Computed values

At the r2SCAN-L level, a titanium-for-hafnium substitution (Ti<sub>Hf</sub>) (15-fold site) in Hf<sub>2</sub>Ni<sub>12</sub>P<sub>7</sub> (space group P-6, #174) (1 of 4 replaced) (remark: doubtful: it includes the strain energy of another functional's geometry) shows a ΔE<sub>sub</sub> of 0.39 eV. At the BEEF-vdW level, Cl substituting for B in AlB2-type YB2 (space group P6/mmm) (1 in 16) (remark: doubtful) shows a ΔE<sub>sub</sub> of 0.98 eV. According to MS-B86bl, an iodine-for-selenium substitution (I<sub>Se</sub>) (next to 3 Cu and 3 Hf) in Cu<sub>2</sub>HfSe<sub>3</sub> (space group P-1, #2) (1 of 12 replaced) (remark: doubtful: it includes the strain energy of another functional's geometry) has a ΔE<sub>sub</sub> of 1.82 eV. According to rVV10, Si substituting for B in AlB3N4 (space group P-43m) (1 in 12) (remark: doubtful: it includes the strain energy of another functional's geometry) has a ΔE<sub>sub</sub> of 2.82 eV. According to r2SCAN+SOC, Si substituting for C in HfNb3CN2 (space group C2) (1 in 5) (remark: doubtful: it includes the strain energy of another functional's geometry) has a ΔE<sub>sub</sub> of 4.13 eV. According to GAM, a nitrogen-for-selenium substitution (N<sub>Se</sub>) (site 4 of 4) in Pb<sub>5</sub>Sn<sub>2</sub>Se<sub>7</sub> (space group C2/m, #12) (1 of 14 replaced) (remark: doubtful: the cells may differ in a second way, such as a distortion that only some of them made, so their differences needn't come from the stated change) has a ΔE<sub>sub</sub> of 3.41 eV. At the AM05 level, a vanadium-for-titanium substitution in TiIr<sub>3</sub> (space group P6<sub>3</sub>/mmc, #194) (1 of 6 replaced) (remark: doubtful: it includes the strain energy of another functional's geometry) shows a ΔE<sub>sub</sub> of 0.61 eV. At the GGA-PBEsol level, an erbium-for-vanadium substitution (Er<sub>V</sub>) in lanthanum vanadate (LaVO<sub>4</sub>) (space group P2<sub>1</sub>/c, #14) (1 of 4 replaced) shows a ΔE<sub>sub</sub> of 3.76 eV. According to r2SCAN-L, a lead-for-aluminum substitution (Pb<sub>Al</sub>) (next to 6 Al, 2 Cu and 6 Ru) in Ru<sub>5</sub>CuAl<sub>6</sub> (space group C2/m, #12) (1 of 12 replaced) (remark: doubtful: it includes the strain energy of another functional's geometry) has a ΔE<sub>sub</sub> of 3.19 eV. At the HSE level, a lead-for-copper substitution (Pb<sub>Cu</sub>) in ordered CuIn<sub>0.5</sub>Ga<sub>0.5</sub>S<sub>2</sub> (space group I-42m, #121) (1 of 8 replaced) (remark: doubtful: it includes the strain energy of another functional's geometry) shows a ΔE<sub>sub</sub> of 2.66 eV. At the GGA-PBEsol level, a platinum-for-palladium substitution (Pt<sub>Pd</sub>) in WPdNi<sub>6</sub> (space group P4/mmm, #123) (1 of 4 replaced) shows a ΔE<sub>sub</sub> of -0.27 eV. According to r²SCAN, a lanthanum-for-yttrium substitution (La<sub>Y</sub>) in YTaN<sub>2</sub> (space group P6<sub>3</sub>/mmc, #194) (1 of 8 replaced) has a ΔE<sub>sub</sub> of 1.65 eV. According to SG4, Al substituting for Si in Hf6NiSi2 (space group P-62m) (1 in 6) (remark: doubtful: it includes the strain energy of another functional's geometry) has a ΔE<sub>sub</sub> of 1.31 eV. At the r²SCAN level, Zr substituting for Ti in TiCo2Al (space group P4/mmm) (1 in 8) shows a ΔE<sub>sub</sub> of 0.70 eV. According to HSE06+D3(BJ), Te substituting for Se (site 7 of 7) in Sn3GeSSe7 (space group P3m1) (1 in 28) (remark: doubtful: it includes the strain energy of another functional's geometry) has a ΔE<sub>sub</sub> of 0.72 eV. At the vdW-DF level, a copper-for-nickel substitution (Cu<sub>Ni</sub>) (site 2 of 7) in PdNi<sub>7</sub>Ge<sub>4</sub> (space group Pm, #6) (1 of 14 replaced) (remark: doubtful: it includes the strain energy of another functional's geometry) shows a ΔE<sub>sub</sub> of 0.58 eV. According to GGA-PBEsol, a Cl atom occupying an O lattice site (site 2 of 3) in monoclinic TaCsP₂O₈ (space group C2/m) (1/24 substitution) has a ΔE<sub>sub</sub> of 3.36 eV. According to r²SCAN, a rhodium-for-strontium substitution (Rh<sub>Sr</sub>) in infinite-layer SrCuO<sub>2</sub> (1 of 8 replaced) has a ΔE<sub>sub</sub> of 6.43 eV. At the r2SCAN+SOC level, Cl substituting for P (site 2 of 2) in Y6P3TeSe2 (space group P-1) (1 in 9) (remark: doubtful: it includes the strain energy of another functional's geometry) shows a ΔE<sub>sub</sub> of 1.00 eV. At the r2SCAN+SOC level, Sb substituting for Ti in CaTi2O4 (space group Cmcm) (1 in 12) (remark: doubtful: it includes the strain energy of another functional's geometry) shows a ΔE<sub>sub</sub> of 6.73 eV. According to LDA, Sn substituting for Ga in La2Ni3Ga2 (space group P21/m) (1 in 8) (remark: doubtful: it includes the strain energy of another functional's geometry) has a ΔE<sub>sub</sub> of 0.34 eV. At the PET-OMat-S (machine-learned potential) level, Pb substituting for Sn (next to 2 Ge and 2 Si) in SnGe4Si (space group P1) (1 in 4) shows a ΔE<sub>sub</sub> of 0.64 eV. At the HSE level, Mo substituting for Nb in NbGe2 (space group P3212) (1 in 9) shows a ΔE<sub>sub</sub> of 0.90 eV. At the TPSS level, Ge substituting for As (next to 2 Al and 2 In) in In2AlAs3 (space group C2221) (1 in 12) (remark: doubtful: it includes the strain energy of another functional's geometry) shows a ΔE<sub>sub</sub> of 1.50 eV. At the HSE level, V substituting for W in TaW2Mo5 (space group I4/mmm) (1 in 8) shows a ΔE<sub>sub</sub> of -0.30 eV. According to r²SCAN, an antimony-for-selenium substitution (Sb<sub>Se</sub>) in KBiSeTe (space group R3m, #160) (1 of 7 replaced) has a ΔE<sub>sub</sub> of 2.30 eV. According to MACE-MPA-0 (machine-learned potential), an oxygen-for-boron substitution (O<sub>B</sub>) in ruthenium diboride (RuB<sub>2</sub>) (space group Pmmn, #59) (1 of 16 replaced) has a ΔE<sub>sub</sub> of 0.38 eV. At the SevenNet-0 (machine-learned potential) level, a gallium-for-mercury substitution (Ga<sub>Hg</sub>) in TlHgAsS<sub>3</sub> (space group Cmce, #64) (1 of 4 replaced) shows a ΔE<sub>sub</sub> of -1.26 eV. At the r²SCAN level, a gold-for-gallium substitution (Au<sub>Ga</sub>) in CaZn<sub>2</sub>GaSi (space group I-4m2, #119) (1 of 5 replaced) shows a ΔE<sub>sub</sub> of -0.28 eV. At the GGA-PBEsol level, a phosphorus-for-carbon substitution (P<sub>C</sub>) (site 2 of 2) in W<sub>4</sub>C<sub>3</sub> (space group I4/mmm, #139) (1 of 15 replaced) shows a ΔE<sub>sub</sub> of 1.72 eV. At the HSE level, Bi substituting for V in Zn3V2O8 (space group Cmce) (1 in 4) shows a ΔE<sub>sub</sub> of 7.15 eV. At the SevenNet-l3i5 (machine-learned potential) level, a copper-for-nickel substitution (Cu<sub>Ni</sub>) (site 2 of 4) in Sc<sub>3</sub>Ni<sub>7</sub>P<sub>4</sub> (space group C2/m, #12) (1 of 14 replaced) shows a ΔE<sub>sub</sub> of 0.67 eV.